Task: estimate the r2SCAN result for monoclinic NiPt3Si4 (nickel platinum silicide) [No. 11].
Answer: phonon-limited resistivity at 300 K along the most conductive direction (r2SCAN) 19.97 μΩ cm

Q: What does HSE06 give for tetragonal BaCaZr2O6 (barium calcium zirconium oxide) [No. 107]?
A: The theoretical direct band gap is 4.89 eV.